DFT results

formula & system & method & remark & result \\
\hline
amorphous oxide of In and Ga in the atomic ratio 1:2 & Ga atom (bonded to 4 O; 3.39 Å from the defect) at interstitial H (charge -1; as a hydroxyl; nearest metals Ga at 2.5 Å, Ga at 2.6 Å, In at 2.6 Å, Ga at 2.8 Å and In at 2.8 Å) & DFT (r2SCAN) & such values missed their lab check; a learned potential made the glass; metals trap two of the electrons, and in HSE06 such forms are almost never as stable as charge +1; includes a lasting rearrangement of the glass & ⁷¹Ga QCC (C_Q) -8.9 MHz; EFG asymmetry parameter η 0.51 \\
amorphous oxide of Ga and Zn in the atomic ratio 1:1 & Ga atom (bonded to 5 O at 1.88 to 2.18 Å), pristine, quenched model 6 & HSE06 on r2SCAN geometries & such values missed their lab check; a learned potential made the glass & ⁷¹Ga QCC (C_Q) -17.4 MHz \\